bare Ge(111), with adatoms and rest atoms (2×2), etch step CH2F2(g) → CH2F (on 1 Ge) + F (on 1 Ge) (CH2F2 breaking its C-F bond), 1.66 nm² cell; transition-state theory on RPBE//r²SCAN+rVV10 (remark: not checked against measurements); log10 of the rate of crossing the barrier in s⁻¹ (from the gas at 1 Torr, per free site, 25 °C): -22.7; log10 of the rate of crossing the barrier in s⁻¹ (from the gas at 1 Torr, per free site, 250 °C): -12.2; log10 of the rate of crossing the barrier in s⁻¹ (from the gas at 1 Torr, per free site, 600 °C): -6.4
oxygen interstitial close to the amorphous Al2O3/amorphous In3GaZn2O8 interface, 2.6 Å into the amorphous In3GaZn2O8 from interface 2, bonded to 1 O + 1 Zn at charge +1, bonded to 1 Ga + 1 In + 1 Zn at charge -2; HSE06 (remark: one site in one model; a metastable level; its depth differs with its charge; this method missed its lab check); transition level above valence band of amorphous In3GaZn2O8 (-1/-2): 1.24 eV; transition level below conduction band of amorphous In3GaZn2O8 (-1/-2): 1.03 eV; transition level above valence band of amorphous Al2O3 (-1/-2): 1.73 eV; transition level below conduction band of amorphous Al2O3 (-1/-2): 3.71 eV
corundum (aluminium oxide), Si substitutional on Al paired with a N substitutional on O, charge +1, spin 1/2, about C1 symmetry, nucleus: Al with 5 O at 1.86 to 1.97 Å and 1 N at 1.93 Å, 1.93 Å from the atom with the most spin; HSE06 (remark: the isotropic part lacks core polarization); principal ²⁷Al hyperfine value (smallest in size): -17.7 MHz; principal ²⁷Al hyperfine value (middle in size): -21.6 MHz; principal ²⁷Al hyperfine value (largest in size): -21.7 MHz
Ir(hfac)(CO)2* → Ir(CF3C(O)CC(CF3)O)(CO)2* + H* on Ir(211) at 7.7 O per nm² precoverage, 1.82 nm² cell, hfac: hexafluoroacetylacetonate; harmonic transition-state theory on optB88-vdW//rev-vdW-DF2 (remark: the same calculation in rev-vdW-DF2 missed its lab check on clean surfaces' barriers; the barrier may be far too high, as the path may not begin at the reactant's lowest pose; may be too fast, as any rise to the separated fragments isn't counted); log10 of the forward rate constant in s⁻¹ (200 °C): -17.6; log10 of the forward rate constant in s⁻¹ (300 °C): -12.4; log10 of the forward rate constant in s⁻¹ (400 °C): -8.7; log10 of the reaction probability per collision from the gas (300 °C, if the layer doesn't block it): -17.3
amorphous gallium zinc oxide with an atomic Ga:Zn ratio of 1:2, Zn atom (bonded to 4 O; 3.59 Å from the defect) at an O vacancy holding one H (charge -1; as H on metal; the missing O was bonded to 1 Ga and 3 Zn; nearest metals Zn at 1.8 Å, Zn at 1.9 Å, Zn at 1.9 Å, Ga at 2.3 Å and Zn at 3.2 Å); r²SCAN (remark: such values missed their lab check; a learned potential made the glass; metals trap two of the electrons, and in HSE06 such forms are almost never as stable as charge +1; the sign means little, as η is near 1); quadrupole coupling C_Q of ⁶⁷Zn: -34.8 MHz; field-gradient asymmetry η: 1
V_Si near the Al2O3/Si(001) interface, 8.6 Å into the Si from interface 2, the lower (001) face of Si against Al2O3, at a site bonded to 4 Si; HSE06 (remark: one site in one model; this method missed its lab check); isotropic Si-29 hyperfine coupling of the atom with the most spin (charge state -2): -227.9 MHz
Cu-on-Cu(111) thermal ALD (pulse sequence: Cu(acac)2, O2, H2), doses: 10 Pa for 2 s then 100 Pa for 10 s then 100 Pa for 10 s, with 5 s purges, acac: acetylacetonate; a mean-field microkinetic model on rev-vdW-DF2 (worse than guessing on published processes) (remark: this model missed its lab check; the precursor already loosens a ligand as it lands; the model has no sink for the precursor's carbon, so any that stays limits growth; saturation is unsure, as dense layers rebuild the surface; the precursor may go on decomposing, so the real window may end far lower; the film may be impure); lowest temperature of the ALD window (scanned from 50 to 400 °C): 100 °C
single gas-phase pair of neutral La and Re atoms, lowest electronic state found, relative to the separate atoms; scalar-relativistic MP2 (remark: not checked against measurements); interaction energy (0.4 Å apart): 8854.9 eV; interaction energy (0.8 Å apart): 822.7 eV; interaction energy (0.9 Å apart): 504.8 eV